1. a-InGaZnO (In:Ga:Zn = 2:3:1), O atom (neighbours In at 2.11 Å (which has 5 O), Ga at 2.14 Å (5 O), In at 2.20 Å (6 O), In at 2.36 Å (4 O); 3.3 Å from the defect) at an O vacancy holding one H (charge 0; as H on metal; the missing O was bonded to 1 In and 2 Ga; nearest metals In at 1.8 Å, Ga at 1.9 Å, Ga at 2.4 Å, Zn at 2.8 Å and In at 3.0 Å): HSE06 on r2SCAN geometries (remark: a learned potential made the glass; this form is never the stable one in HSE06) l = 0 component of the spin population in the atom's PAW augmentation sphere 0.008 electrons, p component of the local spin magnetization in the PAW sphere 0.063 electrons
2. amorphous In-Ga-Zn oxide (In:Ga:Zn = 2:1:2), O atom (neighbours Ga at 1.87 Å (which has 5 O), Zn at 1.92 Å (4 O), Zn at 1.98 Å (5 O); 3.32 Å from the defect) at an O vacancy (charge +1; the missing O was bonded to 1 In and 3 Zn; nearest metals In at 2.2 Å, Zn at 2.2 Å, Zn at 2.3 Å, Zn at 2.5 Å and Zn at 3.7 Å): LAK on r2SCAN geometries (remark: a learned potential made the glass; it may ionize in a larger cell; this form is never the stable one in HSE06) l = 0 component of the spin population in the atom's PAW augmentation sphere 0.005 electrons, p component of the local spin magnetization in the PAW sphere 0.031 electrons
3. Ga2O3 with an amorphous structure, Ga atom (neighbours O at 1.82, 1.83, 1.85 and 1.85 Å; nearest metal Ga at 2.96 Å; 2.15 Å from the defect) at an O vacancy holding one H (charge 0; as H on metal; the missing O was bonded to 3 Ga; nearest metals Ga at 2.2 Å, Ga at 2.4 Å, Ga at 2.6 Å, Ga at 3.1 Å and Ga at 3.3 Å): LAK on r2SCAN geometries (remark: a learned potential made the glass; this form is never the stable one in HSE06) l = 0 component of the spin population in the atom's PAW augmentation sphere -0.001 electrons, p component of the local spin magnetization in the PAW sphere -0.002 electrons, nd↑ − nd↓ in the atom's PAW sphere 0.000 electrons
4. amorphous GaZnO_x (Ga/Zn = 2/1), O atom (neighbours Zn at 1.95 Å (which has 4 O), Zn at 2.03 Å (4 O), Zn at 2.04 Å (3 O), Zn at 2.19 Å (5 O); 2.46 Å from the defect) with the most spin in its sphere at interstitial H (charge 0; as H on metal; nearest metals Zn at 1.7 Å, Zn at 1.8 Å, Zn at 2.1 Å, Ga at 3.3 Å and Ga at 3.5 Å): HSE06 on r2SCAN geometries (remark: a learned potential made the glass; this form is never the stable one in HSE06) l = 0 component of the spin population in the atom's PAW augmentation sphere 0.005 electrons, p component of the local spin magnetization in the PAW sphere 0.302 electrons
5. amorphous InGaO_x (In/Ga = 1/2), Ga atom (neighbours O at 1.80, 1.82, 1.91 and 2.06 Å; H at 1.94 Å; nearest metal Ga at 2.85 Å; 1.85 Å from the defect) at an O vacancy holding two H (charge +1; as H2; the missing O was bonded to 4 Ga; nearest metals Ga at 1.9 Å, Ga at 2.2 Å, Ga at 2.3 Å, Ga at 2.3 Å and Ga at 3.3 Å): LAK on r2SCAN geometries (remark: a learned potential made the glass; this form is never the stable one in HSE06) l = 0 component of the spin population in the atom's PAW augmentation sphere 0.008 electrons, p component of the local spin magnetization in the PAW sphere 0.021 electrons, nd↑ − nd↓ in the atom's PAW sphere 0.009 electrons
6. amorphous In-Ga-Zn oxide (In:Ga:Zn = 3:1:1), O atom (neighbours In at 2.07 Å (which has 3 O), Zn at 2.09 Å (4 O), In at 2.12 Å (5 O), In at 2.23 Å (6 O); 3.03 Å from the defect) at an O vacancy (charge +1; the missing O was bonded to 2 In and 1 Zn; nearest metals In at 1.5 Å, In at 2.5 Å, Zn at 2.7 Å, Ga at 3.2 Å and In at 3.5 Å): HSE06 on r2SCAN geometries (remark: a learned potential made the glass; this form is never the stable one in HSE06) l = 0 component of the spin population in the atom's PAW augmentation sphere 0.007 electrons, p component of the local spin magnetization in the PAW sphere 0.073 electrons
7. InGaZnO4 with an amorphous structure, H atom (neighbours Ga at 2.09 Å (which has 3 O); nearest O at 2.67 and 2.75 Å; H at 0.774 Å) at an O vacancy holding two H (charge +1; as H2; the missing O was bonded to 2 In and 1 Ga; nearest metals In at 2.1 Å, Ga at 2.3 Å, In at 3.0 Å, Ga at 3.7 Å and Ga at 3.8 Å): LAK on r2SCAN geometries (remark: a learned potential made the glass; it may ionize in a larger cell; this form is never the stable one in HSE06) l = 0 component of the spin population in the atom's PAW augmentation sphere -0.003 electrons
8. amorphous InZnO_x (In/Zn = 1/2), O atom (neighbours Zn at 1.95 Å (which has 4 O), Zn at 1.97 Å (4 O), In at 2.19 Å (6 O), In at 2.30 Å (6 O); 2.44 Å from the defect) at interstitial H (charge 0; as H on metal; nearest metals Zn at 1.7 Å, In at 2.4 Å, Zn at 2.8 Å, In at 2.9 Å and Zn at 3.1 Å): HSE06 on r2SCAN geometries (remark: a learned potential made the glass; the structure isn't a minimum in HSE06; this form is never the stable one in HSE06) l = 0 component of the spin population in the atom's PAW augmentation sphere 0.005 electrons, p component of the local spin magnetization in the PAW sphere 0.160 electrons
9. amorphous Ga-Zn oxide (Ga:Zn = 5:1), Ga atom (neighbours O at 1.85, 1.88, 1.90 and 2.28 Å; nearest metal Ga at 2.91 Å; 4.4 Å from the defect) with the most spin in its sphere at an O vacancy holding one H (charge 0; as H on metal; the missing O was bonded to 3 Ga; nearest metals Ga at 1.8 Å, Ga at 1.9 Å, Ga at 2.3 Å, Ga at 2.9 Å and Ga at 3.3 Å): r²SCAN (remark: a learned potential made the glass; this form is never the stable one in HSE06) l = 0 component of the spin population in the atom's PAW augmentation sphere 0.084 electrons, p component of the local spin magnetization in the PAW sphere 0.093 electrons, nd↑ − nd↓ in the atom's PAW sphere 0.014 electrons
10. a-InGaZnO (In:Ga:Zn = 3:2:1), O atom (neighbours In at 2.06 Å (which has 4 O), In at 2.15 Å (4 O), In at 2.24 Å (6 O); 3.65 Å from the defect) at an O vacancy holding one H (charge 0; as H on metal; the missing O was bonded to 1 In, 2 Ga and 1 Zn; nearest metals In at 1.8 Å, Ga at 2.0 Å, Zn at 2.2 Å, Ga at 2.5 Å and Ga at 3.5 Å): LAK on r2SCAN geometries (remark: a learned potential made the glass; it may ionize in a larger cell; this form is never the stable one in HSE06) l = 0 component of the spin population in the atom's PAW augmentation sphere 0.005 electrons, p component of the local spin magnetization in the PAW sphere 0.055 electrons
11. a-InGaZnO (In:Ga:Zn = 5:1:3), Zn atom (neighbours O at 1.86, 1.88 and 2.05 Å; nearest metal Zn at 2.95 Å; 2.16 Å from the defect) at an O vacancy (charge +1; the missing O was bonded to 1 Ga and 2 Zn; nearest metals Ga at 1.8 Å, Zn at 2.0 Å, Zn at 2.2 Å, In at 2.9 Å and Ga at 3.4 Å): LAK on r2SCAN geometries (remark: a learned potential made the glass; this form is never the stable one in HSE06) l = 0 component of the spin population in the atom's PAW augmentation sphere 0.001 electrons, p component of the local spin magnetization in the PAW sphere 0.011 electrons, nd↑ − nd↓ in the atom's PAW sphere 0.012 electrons
12. amorphous InGaO_x (In/Ga = 1/1), In atom (neighbours O at 2.03, 2.08, 2.09, 2.20 and 2.30 Å; nearest metal Ga at 3.22 Å; 5.12 Å from the defect) at an O vacancy (charge +1; the missing O was bonded to 3 Ga; nearest metals Ga at 1.8 Å, Ga at 2.0 Å, Ga at 2.5 Å, In at 3.4 Å and Ga at 3.9 Å): r²SCAN (remark: a learned potential made the glass; it may ionize in a larger cell; this form is never the stable one in HSE06) l = 0 component of the spin population in the atom's PAW augmentation sphere 0.009 electrons, p component of the local spin magnetization in the PAW sphere 0.003 electrons, nd↑ − nd↓ in the atom's PAW sphere 0.001 electrons
13. amorphous Ga-Zn oxide (Ga:Zn = 1:1), H atom (neighbours Ga at 1.70 Å (which has 3 O), Ga at 1.73 Å (3 O); nearest O at 2.66 and 2.69 Å) at an O vacancy holding one H (charge 0; as H on metal; the missing O was bonded to 2 Ga and 1 Zn; nearest metals Ga at 1.8 Å, Ga at 2.0 Å, Zn at 2.4 Å, Ga at 3.6 Å and Ga at 3.7 Å): r²SCAN (remark: a learned potential made the glass; this form is never the stable one in HSE06) l = 0 component of the spin population in the atom's PAW augmentation sphere 0.019 electrons
14. a-InGaZnO (In:Ga:Zn = 1:3:2), Zn atom (neighbours O at 1.90, 1.91, 2.05 and 2.11 Å; nearest metal Ga at 2.69 Å; 1.44 Å from the defect) at an O vacancy (charge +1; the missing O was bonded to 2 Ga and 2 Zn; nearest metals Zn at 1.4 Å, Ga at 1.8 Å, Zn at 2.3 Å, Ga at 2.3 Å and Ga at 3.4 Å): HSE06 on r2SCAN geometries (remark: a learned potential made the glass; this form is never the stable one in HSE06) l = 0 component of the spin population in the atom's PAW augmentation sphere 0.015 electrons, p component of the local spin magnetization in the PAW sphere 0.026 electrons, nd↑ − nd↓ in the atom's PAW sphere 0.026 electrons
15. a-InGaZnO (In:Ga:Zn = 3:1:2), Ga atom (neighbours O at 1.84, 1.85, 1.86 and 2.03 Å; nearest metal Ga at 2.82 Å; 1.96 Å from the defect) at an O vacancy holding one H (charge 0; as H on metal; the missing O was bonded to 2 In, 1 Ga and 1 Zn; nearest metals Zn at 1.9 Å, Ga at 2.0 Å, In at 2.1 Å, In at 2.2 Å and Ga at 3.7 Å): r²SCAN (remark: a learned potential made the glass; it may ionize in a larger cell; this form is never the stable one in HSE06) l = 0 component of the spin population in the atom's PAW augmentation sphere 0.006 electrons, p component of the local spin magnetization in the PAW sphere 0.008 electrons, nd↑ − nd↓ in the atom's PAW sphere 0.006 electrons
16. amorphous InGaO_x (In/Ga = 1/5), In atom (neighbours O at 2.12, 2.14, 2.17, 2.24 and 2.45 Å; nearest metal Ga at 3.09 Å; 2.21 Å from the defect) with the most spin in its sphere at an O vacancy (charge +1; the missing O was bonded to 2 In and 2 Ga; nearest metals Ga at 2.1 Å, In at 2.2 Å, In at 2.2 Å, Ga at 2.6 Å and Ga at 3.1 Å): LAK on r2SCAN geometries (remark: a learned potential made the glass; this form is never the stable one in HSE06) l = 0 component of the spin population in the atom's PAW augmentation sphere 0.066 electrons, p component of the local spin magnetization in the PAW sphere 0.037 electrons, nd↑ − nd↓ in the atom's PAW sphere 0.006 electrons
17. amorphous InZnO_x (In/Zn = 2/1), In atom (neighbours O at 2.09, 2.13 and 2.15 Å; H at 2.02 Å; nearest metal Zn at 2.96 Å; 1.73 Å from the defect) with the most spin in its sphere at an O vacancy holding one H (charge 0; as H on metal; the missing O was bonded to 3 In; nearest metals In at 1.7 Å, Zn at 2.4 Å, In at 2.5 Å, Zn at 2.5 Å and Zn at 3.2 Å): r²SCAN (remark: a learned potential made the glass; the structure isn't a minimum in HSE06; it may ionize in a larger cell; this form is never the stable one in HSE06) l = 0 component of the spin population in the atom's PAW augmentation sphere 0.106 electrons, p component of the local spin magnetization in the PAW sphere 0.102 electrons, nd↑ − nd↓ in the atom's PAW sphere 0.004 electrons
18. amorphous InZnO_x (In/Zn = 5/1), O atom (neighbours In at 2.08 Å (which has 4 O), In at 2.12 Å (6 O), Zn at 2.24 Å (5 O), In at 2.25 Å (6 O); 2.97 Å from the defect) at an O vacancy (charge +1; the missing O was bonded to 3 In; nearest metals In at 1.8 Å, In at 2.0 Å, In at 2.2 Å, In at 3.6 Å and In at 3.6 Å): r²SCAN (remark: a learned potential made the glass; this form is never the stable one in HSE06) l = 0 component of the spin population in the atom's PAW augmentation sphere 0.003 electrons, p component of the local spin magnetization in the PAW sphere 0.058 electrons
19. amorphous InGaO_x (In/Ga = 3/1), O atom (neighbours In at 2.13 Å (which has 6 O), In at 2.17 Å (5 O), In at 2.19 Å (5 O), In at 2.27 Å (6 O); 3.29 Å from the defect) at an O vacancy holding one H (charge 0; as H on metal; the missing O was bonded to 4 In; nearest metals In at 1.9 Å, In at 2.0 Å, In at 2.4 Å, In at 3.8 Å and In at 3.8 Å): LAK on r2SCAN geometries (remark: a learned potential made the glass; it may ionize in a larger cell; this form is never the stable one in HSE06) l = 0 component of the spin population in the atom's PAW augmentation sphere 0.005 electrons, p component of the local spin magnetization in the PAW sphere 0.038 electrons
20. amorphous In-Ga-Zn oxide (In:Ga:Zn = 1:1:2), Zn atom (neighbours O at 1.94, 1.99, 2.07 and 2.08 Å; H at 1.86 Å; nearest metal Zn at 2.90 Å; 1.86 Å from the defect) at an O vacancy holding two H (charge +1; as two H on metals; the missing O was bonded to 1 Ga and 2 Zn; nearest metals Ga at 1.9 Å, Zn at 2.0 Å, Zn at 2.2 Å, Zn at 3.2 Å and Ga at 3.3 Å): HSE06 on r2SCAN geometries (remark: a learned potential made the glass; the structure isn't a minimum in HSE06; this form is never the stable one in HSE06) l = 0 component of the spin population in the atom's PAW augmentation sphere -0.008 electrons, p component of the local spin magnetization in the PAW sphere 0.001 electrons, nd↑ − nd↓ in the atom's PAW sphere 0.045 electrons
21. a-InGaZnO (In:Ga:Zn = 5:1:6), O atom (neighbours Zn at 2.00 Å (which has 3 O), In at 2.11 Å (5 O), Zn at 2.17 Å (5 O), In at 2.31 Å (6 O); 2.94 Å from the defect) at an O vacancy (charge +1; the missing O was bonded to 4 Zn; nearest metals Zn at 1.8 Å, Zn at 1.8 Å, Zn at 1.9 Å, Zn at 2.1 Å and Ga at 3.4 Å): r²SCAN (remark: a learned potential made the glass; it may ionize in a larger cell; this form is never the stable one in HSE06) l = 0 component of the spin population in the atom's PAW augmentation sphere 0.004 electrons, p component of the local spin magnetization in the PAW sphere 0.036 electrons
22. a-InGaZnO (In:Ga:Zn = 4:1:1), In atom (neighbours O at 2.12, 2.15, 2.17, 2.26 and 2.30 Å; nearest metal Ga at 3.23 Å; 1.9 Å from the defect) at an O vacancy holding one H (charge 0; as H on metal; the missing O was bonded to 3 In and 1 Zn; nearest metals In at 1.9 Å, Ga at 1.9 Å, In at 2.5 Å, In at 3.0 Å and Zn at 3.0 Å): r²SCAN (remark: a learned potential made the glass; the structure isn't a minimum in HSE06; it may ionize in a larger cell; this form is never the stable one in HSE06) l = 0 component of the spin population in the atom's PAW augmentation sphere 0.041 electrons, p component of the local spin magnetization in the PAW sphere 0.040 electrons, nd↑ − nd↓ in the atom's PAW sphere 0.011 electrons
23. a-InGaZnO (In:Ga:Zn = 1:4:1), Ga atom (neighbours O at 1.81, 1.88, 1.88 and 1.91 Å; nearest metal Ga at 3.08 Å; 4.9 Å from the defect) at an O vacancy (charge +1; the missing O was bonded to 3 Ga; nearest metals Ga at 1.7 Å, Ga at 1.9 Å, Ga at 2.6 Å, Zn at 3.4 Å and Ga at 3.4 Å): r²SCAN (remark: a learned potential made the glass; this form is never the stable one in HSE06) l = 0 component of the spin population in the atom's PAW augmentation sphere 0.001 electrons, p component of the local spin magnetization in the PAW sphere 0.001 electrons, nd↑ − nd↓ in the atom's PAW sphere 0.001 electrons
24. amorphous InGaO_x (In/Ga = 2/1), In atom (neighbours O at 2.11, 2.13, 2.17, 2.22 and 2.24 Å; nearest metal Ga at 3.10 Å; 4.09 Å from the defect) at an O vacancy (charge +1; the missing O was bonded to 2 In and 2 Ga; nearest metals In at 1.8 Å, Ga at 2.0 Å, In at 2.3 Å, Ga at 2.8 Å and Ga at 3.4 Å): r²SCAN (remark: a learned potential made the glass; it may ionize in a larger cell; this form is never the stable one in HSE06) l = 0 component of the spin population in the atom's PAW augmentation sphere 0.007 electrons, p component of the local spin magnetization in the PAW sphere 0.002 electrons, nd↑ − nd↓ in the atom's PAW sphere 0.000 electrons
25. amorphous In-Ga-Zn oxide (In:Ga:Zn = 1:2:1), In atom (neighbours O at 2.09, 2.14, 2.20, 2.24, 2.24 and 2.34 Å; nearest metal Ga at 2.95 Å; 4.74 Å from the defect) at an O vacancy (charge +1; the missing O was bonded to 1 In, 1 Ga and 1 Zn; nearest metals Ga at 1.9 Å, Zn at 2.0 Å, In at 2.6 Å, In at 3.1 Å and Ga at 3.4 Å): LAK on r2SCAN geometries (remark: a learned potential made the glass; this form is never the stable one in HSE06) l = 0 component of the spin population in the atom's PAW augmentation sphere 0.005 electrons, p component of the local spin magnetization in the PAW sphere 0.002 electrons, nd↑ − nd↓ in the atom's PAW sphere 0.000 electrons
26. amorphous GaZnO_x (Ga/Zn = 1/5), Zn atom (neighbours O at 1.92, 1.98 and 2.02 Å; H at 1.72 Å; nearest metal Ga at 2.96 Å; 1.72 Å from the defect) at an O vacancy holding one H (charge 0; as H on metal; the missing O was bonded to 1 Ga and 3 Zn; nearest metals Ga at 1.7 Å, Zn at 2.0 Å, Zn at 2.0 Å, Zn at 2.2 Å and Zn at 3.1 Å): r²SCAN (remark: a learned potential made the glass; this form is never the stable one in HSE06) l = 0 component of the spin population in the atom's PAW augmentation sphere 0.002 electrons, p component of the local spin magnetization in the PAW sphere 0.005 electrons, nd↑ − nd↓ in the atom's PAW sphere 0.004 electrons
27. amorphous In-Zn oxide (In:Zn = 1:5), Zn atom (neighbours O at 2.06, 2.07, 2.07, 2.11 and 2.23 Å; nearest metal Zn at 2.81 Å; 4.23 Å from the defect) at an O vacancy (charge +1; the missing O was bonded to 3 In; nearest metals In at 2.0 Å, In at 2.0 Å, In at 2.2 Å, Zn at 3.2 Å and Zn at 3.2 Å): LAK on r2SCAN geometries (remark: a learned potential made the glass; it may ionize in a larger cell; this form is never the stable one in HSE06) l = 0 component of the spin population in the atom's PAW augmentation sphere 0.002 electrons, p component of the local spin magnetization in the PAW sphere 0.002 electrons, nd↑ − nd↓ in the atom's PAW sphere 0.002 electrons
28. amorphous GaZnO_x (Ga/Zn = 1/2), O atom (neighbours Ga at 1.86 Å (which has 3 O), Zn at 2.01 Å (4 O), Zn at 2.02 Å (4 O), Zn at 2.05 Å (4 O); 3.18 Å from the defect) at an O vacancy (charge +1; the missing O was bonded to 3 Ga; nearest metals Ga at 1.6 Å, Ga at 1.9 Å, Ga at 2.4 Å, Zn at 3.5 Å and Zn at 3.7 Å): LAK on r2SCAN geometries (remark: a learned potential made the glass; this form is never the stable one in HSE06) l = 0 component of the spin population in the atom's PAW augmentation sphere 0.006 electrons, p component of the local spin magnetization in the PAW sphere 0.083 electrons
29. a-InGaZnO (In:Ga:Zn = 2:1:1), O atom (neighbours Ga at 1.81 Å (which has 3 O), In at 2.11 Å (5 O), In at 2.16 Å (7 O); 2.25 Å from the defect) at an O vacancy holding one H (charge 0; as H on metal; the missing O was bonded to 3 In and 1 Ga; nearest metals In at 1.8 Å, In at 2.4 Å, Ga at 2.5 Å, In at 3.5 Å and In at 3.6 Å): r²SCAN (remark: a learned potential made the glass; this form is never the stable one in HSE06) l = 0 component of the spin population in the atom's PAW augmentation sphere 0.005 electrons, p component of the local spin magnetization in the PAW sphere 0.084 electrons
30. amorphous InZnO_x (In/Zn = 1/3), In atom (neighbours O at 2.11, 2.15, 2.16, 2.16 and 2.26 Å; nearest metal Zn at 3.06 Å; 4.22 Å from the defect) at interstitial H (charge 0; as H on metal; nearest metals Zn at 1.8 Å, Zn at 1.8 Å, Zn at 2.4 Å, Zn at 3.0 Å and Zn at 3.1 Å): LAK on r2SCAN geometries (remark: a learned potential made the glass; the structure isn't a minimum in HSE06; this form is never the stable one in HSE06) l = 0 component of the spin population in the atom's PAW augmentation sphere -0.002 electrons, p component of the local spin magnetization in the PAW sphere 0.000 electrons, nd↑ − nd↓ in the atom's PAW sphere 0.001 electrons
31. a-InGaZnO (In:Ga:Zn = 1:3:6), In atom (neighbours O at 2.03, 2.13, 2.23 and 2.26 Å; nearest metal Zn at 2.82 Å; 2.15 Å from the defect) with the most spin in its sphere at an O vacancy (charge +1; the missing O was bonded to 1 In, 1 Ga and 1 Zn; nearest metals In at 2.1 Å, Ga at 2.2 Å, Zn at 2.4 Å, Zn at 3.2 Å and Ga at 3.2 Å): HSE06 on r2SCAN geometries (remark: a learned potential made the glass; it may ionize in a larger cell; this form is never the stable one in HSE06) l = 0 component of the spin population in the atom's PAW augmentation sphere 0.173 electrons, p component of the local spin magnetization in the PAW sphere 0.086 electrons, nd↑ − nd↓ in the atom's PAW sphere 0.004 electrons
32. a-InGaZnO (In:Ga:Zn = 2:1:3), Zn atom (neighbours O at 1.89, 1.96 and 1.99 Å; nearest metal In at 2.78 Å; 1.56 Å from the defect) at an O vacancy (charge +1; the missing O was bonded to 1 In and 2 Zn; nearest metals Zn at 1.6 Å, In at 2.0 Å, Zn at 2.5 Å, Zn at 3.3 Å and Zn at 3.4 Å): r²SCAN (remark: a learned potential made the glass; the structure isn't a minimum in HSE06; it may ionize in a larger cell; this form is never the stable one in HSE06) l = 0 component of the spin population in the atom's PAW augmentation sphere 0.014 electrons, p component of the local spin magnetization in the PAW sphere 0.023 electrons, nd↑ − nd↓ in the atom's PAW sphere 0.018 electrons